With r2SCAN, we obtain for Cr1 Pd6 V1 (P4/mmm) a V 3d partial density of states at the Fermi level per eV per V atom of 1.47, a Cr 3d partial density of states at the Fermi level per eV per Cr atom of 1.25 and a Pd 4d partial density of states at the Fermi level per eV per Pd atom of 0.75.